Calculated properties

| Formula | Space group | System | Theory | Remark | Result |
|---|---|---|---|---|---|
| tantalum disilicide | P6222, hexagonal | K dissolved, rich limits from the elemental reference phases or the onset of spontaneous vacancy formation, neglecting secondary compound phases | RPBE on r2SCAN geometries | the same calculation in r2SCAN missed its lab check | equilibrium Ea for Si-vacancy-assisted diffusion from the ground-state site, Ta-rich 1.71 eV; equilibrium activation energy for diffusion by the Si vacancy mechanism, relative to its most stable site (Si-rich limit) 3.56 eV |
| titanium monosilicide | Pnma, orthorhombic | Pt dissolved, rich limits from the elemental reference phases or the onset of spontaneous vacancy formation, neglecting secondary compound phases | r2SCAN | this method missed its lab check; this route is in doubt | equilibrium Ea for Si-vacancy-assisted diffusion from the ground-state site, Ti-rich 4.12 eV; equilibrium activation energy for diffusion by the Si vacancy mechanism, relative to its most stable site (Si-rich limit) 5.73 eV |